Calculated properties

H2O adsorbed at the fluorinated (-111) face of monoclinic HfO2, 18.3 F per square nanometre, coverage 0.76 per nm², intact; rev-vdW-DF2//r2SCAN+rVV10 (remark: not checked against measurements; the surface is metastable, as it has a lower form; a bond of the surface opens); electronic adsorption energy ΔE_ads, exothermic negative -0.97 eV
diamond cubic Si, nearest-neighbor B_Si–Te_Si pair, in its lowest form at each charge; r2SCAN meta-GGA; lowest diagonal component of the elastic dipole tensor in its principal axes, for charge state +1 and a Fermi level at the valence band edge (positive if it swells the crystal) -2.6 eV; P_2 (principal elastic dipole components ordered P_1 ≤ P_2 ≤ P_3, positive = expansive), q = +1, E_F = E_VBM -2.6 eV; most positive principal value of the elastic dipole tensor for charge state +1, Fermi level pinned at the VBM (positive for an expansive defect) -0.5 eV
H2 on the hydroxylated (111) surface of cubic bixbyite In2O3, 3.4 bridging OH nm⁻², coverage 0.56 per nm², intact; RPBE-D3//r2SCAN+rVV10 (remark: not checked against measurements); electronic adsorption energy ΔE_ads, exothermic negative -0.08 eV
an extra K atom in amorphous MgAl2O4, Fermi level at mid-gap; r2SCAN meta-GGA (remark: not checked against measurements; a learned potential made the glass); q of the most stable charge state 1 e
non-crystalline SiO2 with free OH at an areal density of 1.4 nm⁻², etch step (*O)2SiF2 + HF(g) → (*O)SiF3 + *OH (HF breaking the Si-O back bond, with a neighbouring group of the surface as the proton's relay; once the site has reacted with 1 HF), at the Si that starts bonded to F at 1.58, F at 1.58, O at 1.59 and O at 1.60 Å, whose 1.60 Å bond breaks, 1.45 nm² cell; HSE06-D3(BJ)//r2SCAN+rVV10 with a CCSD(T) cluster correction (remark: not checked against measurements; one patch of a glass that a learned potential made; one site of one small amorphous model; the surface is metastable, as it has a lower form); E_ads of the reactant (negative if bound) -0.38 eV
gas-phase reaction Mo((CH3)3CN)2(N(CH3)2)2 → Mo((CH3)3CN)2(CH3NCH2) + HN(CH3)2; ωB97M-V//PBE0-D3(BJ) (remark: this method missed its lab check on main-group barriers; the saddle lies below the separated products); enthalpy of activation at 298 K for a single step 167.5 kJ mol⁻¹
gas-phase reaction Ti(nPr)(OMe)3 → Ti(OMe)3 + nPr; ωB97M(2)//PBE0-D3(BJ); BDE at 298 K 227.9 kJ mol⁻¹
one Mo atom on free-standing monolayer 1T-TiS2 with one S vacancy in the upper face, where it lands from above; r2SCAN+rVV10; Bader charge of Mo 0.61 e; Hirshfeld atomic spin moment, Mo 1.72 μB; M_tot 2 μB; shortest molybdenum–sulfur distance 2.28 Å; shortest molybdenum–titanium distance 2.54 Å
single Ru adatom on the Cu(111) surface alloy with 25 at.% Al in the outermost layer; GGA-PBEsol (remark: the same calculation in r2SCAN+rVV10 missed its lab check on metal adatoms; functionals disagree on its spin; the added element's arrangement is assumed); adatom adsorption energy E_ads (gas-phase atom as zero, negative if bound) -4.491 eV
aqueous oxidation of the Si-H bond of Si(BH3⁻)(SiH3)(OH)-H (a cluster model of silicon with boron) by HO2⁻, 3 further explicit waters, etchant at 1 mol/L, multistep oxidation; ωB97M-V/C-PCM//B3LYP-D4 (remark: this method missed its lab check; the change with temperature is unreliable; continuum solvation is poor at so high a charge); log10 of the per-bond transition state theory rate in s⁻¹ at 80 °C in 1 M etchant -1.6
RhF6 adsorbed on Al/Rh-terminated RhAl(110); rev-vdW-DF2 (remark: this method missed its lab check on binding energies; some starts fell apart, so it may be short-lived); free energy of adsorption with harmonic vibrational contributions at 200 °C and 10 Pa -4.24 eV; free energy of adsorption with harmonic vibrational contributions at 300 °C and 10 Pa -4.01 eV; free energy of adsorption with harmonic vibrational contributions at 400 °C and 10 Pa -3.78 eV
rock salt AlN with Mg on 12.5% of the cation sites and Sn on 12.5% of the cation sites, stress-free, one quasi-random Al36Mg6Sn6N48 cell; r2SCAN meta-GGA (remark: the same calculation in r2SCAN+rVV10 missed its lab check); energy relative to the wurtzite-type (B4) structure 331.4 meV per formula unit